Computed values

Compound	Functional	Ideal work of separation [J/m^2]	Closest atomic contact across the interface [Å]	Interface dipole [eV]
P-3m1 HfS2(0001) on P-1 In4Sn3O12(01-1)	r²SCAN+rVV10	0.44	3.03	-0.52